Computed values

* α-cristobalite SiO2(101) with 4.9 Q³ silanols/nm², C atom (in C3H10HfNO2; bonded to 3 H and N) of the adsorbed product of the step O-Hf(NEtMe)2(OH)* + H2O → O-Hf(NEtMe)(OH)2* + HNEtMe (earlier: Hf(NEtMe)4 binds at O-H and loses NEtMe as HNEtMe, then H2O replaces the grafted group's NEtMe with OH, releasing HNEtMe), coverage 0.61 per nm²: PBEsol ΔSCF on r²SCAN+rVV10 geometries (remark: not checked against measurements; the product may have lower forms) XPS chemical shift of C 1s referenced to C bonded to 3 H and one N in TEMAHf vapor 0.52 eV